Computed values

derived from G0W0 with the Bethe-Salpeter equation (from r²SCAN) predicts that NaLiO in P4/nmm has a theoretical distance of the optical gap E_opt from 5.2 eV of 0.71 eV.